LAK gives rhombohedral CaY2CrO6 (No. 148) a density of states within about 0.2 eV of the Fermi level of 0.521 states/eV per atom, a spin polarisation near the Fermi level of 100 % and a largest spin moment on one atom of 2.160 μB.

DFT-r2SCAN predicts that cubic CsNbSe3 (No. 221) has a density of states within about 0.2 eV of the Fermi level of 0.436 states/eV per atom.

DFT-PBEsol predicts that D023 ZrAl3 (I4/mmm) (+2% biaxial strain in the (001) plane, other dimensions held) has a density of states within about 0.2 eV of the Fermi level of 0.288 states/eV per atom, an energy relative to the unstrained cell of 11.63 meV/atom and a mean in-plane stress, positive in tension of 5.159 GPa.

DFT-PBE gives monoclinic TiMo3C4 (No. 12) (+1% (001) biaxial strain) a density of states within about 0.2 eV of the Fermi level of 0.437 states/eV per atom.

DFT-r2SCAN gives trigonal W2Mo (No. 164) a density of states within about 0.2 eV of the Fermi level of 0.448 states/eV per atom and a mean Fermi velocity of 8.185 10⁵ m/s.

PBE+D3(BJ) predicts that hexagonal TiSeTe (No. 187) has a density of states within about 0.2 eV of the Fermi level of 0.637 states/eV per atom.

DFT-r2SCAN gives Ni4In (P-6m2) (on the lattice of Cu4In) a density of states within about 0.2 eV of the Fermi level of 1.439 states/eV per atom, a spin polarisation near the Fermi level of -70.05 % and a largest spin moment on one atom of 0.932 μB.

DFT (LDA) predicts that trigonal PdNiAgIn2 (No. 156) (-1.5% (0001) biaxial strain) has a density of states within about 0.2 eV of the Fermi level of 0.513 states/eV per atom.

DFT-PBE gives layered perovskite distrontium ruthenate (strained +0.75% in shear between [100] and [001]) a density of states within about 0.2 eV of the Fermi level of 0.508 states/eV per atom, a spin polarisation near the Fermi level of 9.49 %, a largest spin moment on one atom of 0.191 μB, an energy relative to the unstrained cell of 0.152 meV/atom and a shear stress of 0.464 GPa.

WC predicts that cubic ScCu (No. 221) (at the lattice parameters of YCu) has a density of states within about 0.2 eV of the Fermi level of 0.825 states/eV per atom and a mean Fermi velocity of 4.217 10⁵ m/s.

DFT-PBEsol gives hexagonal Sr2Y2CP2 (No. 187) (under uniaxial strain of +3% in the [1-100] direction, other dimensions fixed) a density of states within about 0.2 eV of the Fermi level of 0.178 states/eV per atom, an energy relative to the unstrained cell of 6.377 meV/atom and a uniaxial stress, positive in tension of 2.707 GPa.

DFT-PBEsol gives orthorhombic WPt (No. 65) (at the lattice parameters of WAl) a density of states within about 0.2 eV of the Fermi level of 0.717 states/eV per atom and a mean Fermi velocity of 5.052 10⁵ m/s.